{"compound": "addition reaction MoO₂Cl₂ + CH₃OH → MoO(CH₃O)(OH)Cl₂ in the gas phase", "method": "ωB97M-V//ωB97X-D3(BJ)", "Eckart transmission coefficient for the highest-energy transition state at 100 °C": 4, "Eckart transmission coefficient for the highest-energy transition state at 200 °C": 2.2, "Eckart transmission coefficient for the highest-energy transition state at 300 °C": 1.7, "Eckart transmission coefficient for the highest-energy transition state at 400 °C": 1.5}
{"compound": "ZrO₂:(Al,F) in the polar Pca2₁ phase, 12.5% cation-site Al and 6.25% anion-site F", "system": "fully relaxed, single Zr₂₈Al₄O₆₀F₄ SQS", "method": "r2SCAN+rVV10", "remark": "not checked against measurements; the polar phase is strongly distorted; a more distorted form of the stress-free polar phase is lower; uncertain, as one strain is very soft", "Hill average of the bulk modulus, KH [GPa]": 176, "Hill shear modulus, GH [GPa]": 69}
{"compound": "free-standing (110) film of 3 cation layers cut from zinc blende (F-43m) AlN", "system": "Miller indices referred to a 4.4 × 4.4 × 4.4 Å cell, clean surface", "method": "r2SCAN+rVV10", "remark": "this method missed its lab check", "interlayer relaxation between cation layers 1 and 2 relative to the bulk (numbered from the surface, averaged over both faces) [%]": -10.3}
{"compound": "perovskite cell of 4 SrTiO₃ units with 1 of its strontium atoms replaced by barium", "system": "Pm phase, (111) thin film with -2% in-plane biaxial strain", "method": "LDA", "remark": "not checked against measurements; for one orientation of the dopants", "calculated electronic band gap [eV]": 1.88}
{"compound": "gas-phase dissociative electron attachment e⁻ + SiMe(OH)3 → Si(OH)3 + CH3⁻", "method": "r2SCAN-D4//ωB97X-D3(BJ)", "remark": "not checked against measurements", "0 K thermochemical limit for the reaction [eV]": 3.93}
{"compound": "Ir(111): SiHOC(CH₃)(CHC(CH₃)(O))* -> SiOC(CH₃)(CHC(CH₃)(O))* + H*", "method": "RPBE//rev-vdW-DF2", "ETS − EIS, with the adsorbed reactant as initial state [eV]": 0.42}
{"compound": "third transition state in the aqueous oxidation of the Ge-Si bond of Ge(SiH3)(OH)2-SiH3 (a cluster model of SiGe) by HO2⁻", "system": "3 further explicit waters, etchant at 1 mol/L, multistep oxidation; at this point: Ge-Si breaks", "method": "B3LYP-D4/C-PCM", "Ge–Si distance to the leaving group [Å]": 2.936, "magnitude of the imaginary vibrational frequency [cm^-1]": 48}
{"compound": "gaseous Ir(OMe)3", "system": "name: trimethoxoiridium", "method": "B2GP-PLYP-D3(BJ)//ωB97X-D3(BJ)", "remark": "not checked against measurements", "ionisation energy (vertical) [eV]": 7.94, "AIE [eV]": 7.66, "vertical EA [eV]": 0.09, "adiabatic electron affinity Eea [eV]": 1.01, "anion VDE [eV]": 2.03}
{"compound": "(101) surface of α-cristobalite SiO₂ with a single-silanol density of 4.9 nm⁻²", "system": "etch step (*O)3SiH + HCl(g) → (*O)3SiCl + H2(g) (HCl replacing H), simulation cell of 1.63 nm²", "method": "transition-state theory on HSE06-D3(BJ)//r2SCAN+rVV10 with a CCSD(T) cluster correction", "remark": "r2SCAN+rVV10 missed its lab check on barriers", "log10 of the forward rate per vacant site (s⁻¹) from the gas at a reactant partial pressure of 1 Torr and 25 °C": -24.3, "log10 of the forward rate per vacant site (s⁻¹) from the gas at a reactant partial pressure of 1 Torr and 250 °C": -12.8, "log10 of the forward rate per vacant site (s⁻¹) from the gas at a reactant partial pressure of 1 Torr and 600 °C": -6.5, "log10 of the rate constant in s⁻¹ for reaction from the adsorbed state at 25 °C": -22.0, "log10 of the rate constant in s⁻¹ for reaction from the adsorbed state at 250 °C": -7.3, "log10 of the rate constant in s⁻¹ for reaction from the adsorbed state at 600 °C": 0.6}
{"compound": "reaction WOCl₄(AsH₃)(g) → WOCl₄(g) + AsH₃(g)", "method": "PBE0-D3(BJ)//ωB97X-D3(BJ)", "remark": "not checked against measurements", "dissociation energy at 0 K [eV]": 0.37}
{"compound": "P at the (101̄1)[12̄10] symmetric tilt grain boundary of hcp Ru", "system": "solute concentration at the boundary of 1 atom/0.66 nm²", "method": "r²SCAN", "remark": "not checked against measurements", "surface segregation energy from a substitutional site in bulk Ru, solute left at its as-cleaved site (negative if bound) [eV]": -2.39}
{"compound": "amorphous As2Se3", "system": "reaction As-Se + H2O → As-OH + H-Se of one molecule with one As-Se bond, at one 2.5 Å bond picked as typical, with the attacked As bonded to 3 Se, and the leaving Se to 2 As at an angle of 88° to the bond", "method": "transition-state theory on r2SCAN+rVV10", "remark": "not checked against measurements; a learned potential made the glass; the attacked bond doesn't fully break; no tunnelling or back reaction", "pre-exponential factor including the ZPE term at 25 °C (log10 of the value in s⁻¹)": 14.6, "log10 of the reaction rate constant k in s⁻¹ at 400 °C, starting from the molecular precursor state beside the bond": 4.4, "log10(r/s⁻¹) for the per-bond rate r at 400 °C and an equilibrium gas pressure of 1 bar": -3.7, "pre-exponential factor including the ZPE term at 400 °C (log10 of the value in s⁻¹)": 13.3, "log10 of the reaction rate constant k in s⁻¹ at 900 °C, starting from the molecular precursor state beside the bond": 7.8, "log10(r/s⁻¹) for the per-bond rate r at 900 °C and an equilibrium gas pressure of 1 bar": 0.2}
{"compound": "gas-phase dissociative electron attachment e⁻ + AlMe2(GeH3) → AlMe(GeH3)⁻ + CH3", "method": "B2GP-PLYP-D3(BJ)//ωB97X-D3(BJ)", "remark": "not checked against measurements", "0 K thermochemical limit for the reaction [eV]": 1.99}
{"compound": "OH-terminated amorphous HfO₂ (6.7 OH nm⁻²)", "system": "tetrakis(tert-butoxo)hafnium adsorbed on a full inhibitor layer of butylphosphonic acid (bound by BuPO3H2 + OH* → PC4H10O3* + H2O; 3.3 per nm²), less one molecule per cell,, surface cell area 1.19 nm², p = 10 Pa", "method": "transition-state theory on optB88-vdW//r2SCAN+rVV10", "remark": "not checked against measurements; crowded by its periodic images; one patch of a glass that a learned potential made; with estimated vibrations", "log10 θeq of the intact molecule at 250 °C, neglecting reactions": -1.6}
{"compound": "(100)-oriented Si₀.₅Ge₀.₅ with a 2×1 surface whose dimer atoms each carry one Cl", "system": "etch step Cl2(g) → Cl (on the site's neighbour Ge and the site's own Ge) + Cl (on the site's own Ge), with the surface's Ge-Ge parted (the first reaction of Cl2 near the Ge-Si back bond of (*Ge)(*Si)GeCl2; once the site has reacted with 1 Cl2), at a site with one Ge that starts bonded to Cl at 2.18, Cl at 2.27, Si at 2.44 and Ge at 2.52 Å, 1.22 nm² cell", "method": "RPBE//r2SCAN+rVV10", "remark": "r2SCAN+rVV10 missed its lab check on barriers; another bond may react more easily; includes the strain of a crowded layer; one random arrangement of the alloy", "forward barrier from the adsorbed state [eV]": 1.19, "E(TS) − E(separated reactants) [eV]": 1.30, "Ea,rev [eV]": 1.85, "overall activation energy (maximum energy increase from any state to any subsequent state) [eV]": 1.30}
{"compound": "OH- and H-passivated Si(100)-2×1 (one of each per dimer, OH lining one side of the row and H the other)", "system": "C atom (in CO2; bonded to 2 O, and to Si of the surface) of reacted CO2 (inserted into a surface Si-Si bond), adsorption density 0.85 nm⁻²", "method": "HSE06 ΔSCF on r2SCAN+rVV10 geometries", "remark": "not checked against measurements; other products may be lower; less sure, as electrons probably drifted into a level that the hole pulls down", "C 1s BE shift from C with 2 bonded O neighbors in CO₂ vapor [eV]": -5.69}
{"compound": "reaction Hacac* → acac* + H* on Al-terminated RuAl(100)", "system": "Hacac: acetylacetone (enol), acac: acetylacetonate", "method": "r2SCAN+rVV10//rev-vdW-DF2", "remark": "not checked against measurements", "reaction energy with each species adsorbed separately [eV]": 0.21}
{"compound": "one Ir atom on a free-standing trigonal-prismatic (1H) MoS₂ monolayer with two adjacent S top-bottom pairs missing", "method": "rev-vdW-DF2 on r2SCAN+rVV10 geometries", "remark": "not checked against measurements; a trap on the path costs more to leave; assumes that the spin changes freely; leaving the opening costs more", "energy barrier for passing through the monolayer from the landing site [eV]": 0.49}
{"compound": "gas-phase reaction Sn(OH)2 → Sn(OH) + OH", "method": "a collision-limit estimate on PBE0-D3(BJ)", "remark": "not checked against measurements", "upper bound on log10(k∞/s⁻¹) at 200 °C": -25.4, "upper bound on log10(k∞/s⁻¹) at 300 °C": -17.9, "upper bound on log10(k∞/s⁻¹) at 400 °C": -12.7}
{"compound": "amorphous InGaZnO₄ cooled from the melt at 3 K/ps", "system": "Ga atom (bonded to 5 O; to 4 O without the defect; 3.71 Å from the defect) at an O vacancy holding two H (charge 0; as two H on metals; the missing O was bonded to 2 In and 1 Zn; nearest metals In at 2.0 Å, In at 2.1 Å, Zn at 2.2 Å, Ga at 2.9 Å and Zn at 3.3 Å)", "method": "r²SCAN", "remark": "not checked against measurements; a learned potential made the glass; with the core hole its sign may differ", "initial-state chemical shift of the Ga 1s binding energy from its mean in the defect-free film [eV]": -0.28, "initial-state chemical shift of the Ga 1s XPS binding energy from the same atom's defect-free value [eV]": -0.13}
{"compound": "the gas-phase dissociative electron attachment e⁻ + IrHCl → IrCl⁻ + H", "method": "r2SCAN-D4//ωB97X-D3(BJ)", "remark": "not checked against measurements; a ground state's spin is unsure", "0 K thermochemical limit for the reaction [eV]": 0.95}
{"compound": "gas-phase dissociative electron attachment e⁻ + HfCpH2 → HfCpH + H⁻", "method": "PBE0-D3(BJ)//ωB97X-D3(BJ)", "remark": "not checked against measurements; a ground state's spin is unsure; a structure keeps a stray imaginary mode", "0 K thermochemical limit for the reaction [eV]": 2.47}
{"compound": "rhodium (Rh)", "space_group": "Fm3̄m, No. 225", "system": "under [100] uniaxial tensile stress", "method": "r²SCAN", "remark": "run without spin, though a magnetic state lies lower at the highest stress; past the first instability in r2SCAN", "minimum acoustic wave modulus ρv_min² (12.5% strain in tension) [GPa]": 61.5, "minimum acoustic wave modulus ρv_min² (15% strain in tension) [GPa]": 33.1, "minimum acoustic wave modulus ρv_min² (22.5% strain in tension) [GPa]": 15.0}
{"compound": "AlTa₂C MAX phase", "system": "relaxed using the r2SCAN functional", "method": "r2SCAN + Boltzmann transport with a constant mean free path", "remark": "not checked against measurements", "orbital MR (B ⊥ I, Bλ = 100 T nm, three-axis average) [%]": 0.79, "orbital MR (B ⊥ I, Bλ = 1000 T nm, three-axis average) [%]": 31, "orbital magnetoresistance with field parallel to current (average of three axes, B times mean free path = 100 T nm) [%]": 0.44, "orbital magnetoresistance with field parallel to current (average of three axes, B times mean free path = 1000 T nm) [%]": 12}
{"compound": "clean molybdenum (110) surface", "system": "reaction MoO2Cl2 → MoO2Cl* + Cl* at a full inhibitor layer of 1,3-dimethylimidazol-2-ylidene (bound by IMe → C5H7N2* + ½ H2; 2.6 per nm²), less one molecule per cell,, surface cell area 1.54 nm², p = 10 Pa", "method": "transition-state theory on r2SCAN+rVV10", "remark": "not checked against measurements; a structure isn't fully relaxed; from a constrained structure, not a true saddle; with estimated vibrations", "Arrhenius activation energy of the reaction from the adsorbed state at 400 °C [eV]": 1.04, "log10 of the forward prefactor in s⁻¹ at 400 °C, with the adsorbed state as the initial state": 13.2, "log10 of the rate constant from the adsorbed state in s⁻¹ at 400 °C": 5.4, "log10(k_−1/s⁻¹) for the reverse step at 400 °C": 10.7}
{"compound": "tetragonal (P42/nmc) ZrO2", "system": "clamped to the polar phase's (101) plane at 0% biaxial strain, in its own lowest orientation", "method": "r2SCAN+rVV10", "remark": "this method missed its lab check", "average clamped static dielectric constant": 47.5, "static ε^S33 in the film frame, fourfold axis at ~45° to the film normal": 40.6, "lowest principal static dielectric constant at constant strain": 18.1, "intermediate principal static κ at fixed strain": 60.8, "greatest principal value of the static relative permittivity tensor at zero strain change": 63.7}
{"compound": "free sheet of graphene", "system": "one impact of a neutral 35 eV Ar atom, normal incidence, impact parameters 1.10 and 1.11 Å to two top-layer C atoms, slab at 0 K, depth measured from the topmost host atom, positive inward", "method": "r2SCAN molecular dynamics", "remark": "one trajectory, not a mean", "Ek(slab) after 62.1 fs [eV]": 15.62, "Ek(slab) after 86.9 fs [eV]": 16.86, "Ek(slab) after 110.3 fs [eV]": 18.34, "Ek(slab) after 151 fs [eV]": 15.98}
{"compound": "gaseous NiH", "system": "name: nickel monohydride", "method": "binary-encounter-Bethe (BEB) theory on Hartree-Fock orbitals with an ωB97M-V threshold", "remark": "not checked against measurements; Hartree-Fock's electronic state may differ from DFT's", "total ionization cross section at an incident electron energy of 70 eV [Å²]": 3.79, "total ionization cross section at an incident electron energy of 100 eV [Å²]": 3.65, "total ionization cross section at an incident electron energy of 200 eV [Å²]": 3.04, "total ionization cross section at an incident electron energy of 500 eV [Å²]": 1.99, "total ionization cross section at an incident electron energy of 1000 eV [Å²]": 1.30}
{"compound": "isolated system of one neutral antimony atom and one neutral lutetium atom", "system": "b = 0 trajectory on the lowest electronic state found, as a function of relative translational energy", "method": "scalar-relativistic LDA", "remark": "not checked against measurements", "distance of closest approach at 1000 eV [Å]": 0.733, "distance of closest approach at 3000 eV [Å]": 0.540}
{"compound": "uncovered (111) face of CoSi₂ with a terminal silicon–cobalt–silicon trilayer", "system": "C atom (bonded to 3 F and C; 2.9 Å above the adsorbate-free surface's top heavy atom) of intact adsorbed hexafluoroacetylacetone (enol), adsorption density 0.91 nm⁻²", "method": "r2SCAN+rVV10", "shortest C–F bond length [Å]": 1.34, "largest bond length d(C–F) [Å]": 1.35, "d_C-C [Å]": 1.52}
{"compound": "Ru/Si-terminated CsCl-type RuSi(110) with one Ru atom replaced by Ge at a depth of 4.2 Å", "method": "r2SCAN+rVV10 on rescaled rev-vdW-DF2 geometries", "remark": "the same calculation in rev-vdW-DF2 missed its lab check on pure metals", "substitution energy of Ge for Ru relative to bulk Ge and bulk Ru [eV]": 4.61}
{"compound": "tetragonal pentamolybdenum trisilicide", "space_group": "I4/mcm, No. 140", "method": "r2SCAN with spin–orbit coupling", "remark": "not checked against measurements", "ħ²ω_p² (Drude, E ∥ a) [eV²]": 12.1, "cc component of the squared intraband plasma frequency, (ħω_p,cc)² [eV²]": 10.1}